{"formula": "a free-standing (111) film of 5 cation layers cut from cubic (Fm-3m) HfO2", "case": "with 2 H2O taken up on each face per 44 Å² cell", "xc": "r²SCAN+rVV10", "remark": "not checked against measurements", "relative energy of the parent bulk polymorph, referenced to bulk monoclinic P21/c [meV per cation]": 203.1}
{"formula": "a free-standing (100) film of 8 cation layers cut from tetragonal (P42/nmc) Hf0.5Zr0.5O2", "case": "indexed on a 3.6 × 3.6 × 5.2 Å cell, Hf and Zr in alternate planes, with 1 × (O replaced by 2 F) on each face per 37 Å² cell", "xc": "r²SCAN+rVV10", "remark": "not checked against measurements", "relative energy of the parent bulk polymorph, referenced to bulk monoclinic P21/c [meV per cation]": 94.5}
{"formula": "unsupported (100) nanosheet comprising 8 cationic layers of t-ZrO₂ (P42/nmc)", "case": "indices referred to a 3.6 × 3.6 × 5.2 Å cell, 1 O adsorbed as peroxide per 37 Å² surface cell on each side", "xc": "r²SCAN on r²SCAN+rVV10 geometries", "remark": "not checked against measurements", "relative energy of the parent bulk polymorph, referenced to bulk monoclinic P21/c [meV per cation]": 79.8}